At the r2SCAN meta-GGA level, molybdenum-site tungsten (W_Mo) in HfMoSi2C4 (space group P3m1, no. 156) (1/4 substitution) shows a substitutional energy of 0.0 eV.
At the r2SCAN meta-GGA level, silicon-site aluminum (Al_Si) (site 4 of 4) in SiSn (space group P1, no. 1) (1/16 substitution) shows a substitutional energy of -0.1 eV.
At the DFT (PBEsol) level, a neutral silver-on-rubidium antisite (Ag_Rb) (site 1 of 2) in Rb4AgFeF8 (space group C2/m, no. 12) (28-atom supercell) (remark: not the ground state) shows an average outward relaxation of the first-neighbor shell around the defect of 0.020 Å and a max. displacement of host atoms of 0.561 Å.
According to DFT (PBE), a two-dimensional (2D) nanosheet of NbReS4 has a conduction band minimum below the vacuum level of 4.3 eV.
According to DFT (PBE), CsRbAu2Se2 (space group Amm2, no. 38) has a mean electronic dielectric constant ε_∞ of 4.343 and a direction-averaged n(0) of 2.084.
According to r2SCAN+D3(BJ), a two-dimensional (2D) nanosheet of NdOI (space group P4/nmm, no. 129) (layer number N = 1) has a largest local spin magnetic moment μ_spin of 2.674 μ_B.
At the DFT (PBE) level, Sc4GaN5 (space group C2/m, no. 12) shows a unit-cell edge length a of 10.46 Å, a cell length b of 3.167 Å, a cell length c of 7.738 Å, a crystallographic density D_x of 4.726 g cm⁻³, a ⟨d_NN⟩ of 2.220 Å and an average distance between Ga and its 6 nearest neighbours of 2.222 Å.
At the PET-OMat-S+D3(BJ) (machine-learned potential) level, a neutral missing chlorine atom (v_Cl) in NbS2Cl2 (space group C2/m, no. 12) (30-atom cell, μ_i = μ_i(pure element)) shows an E_form of 3.0 eV.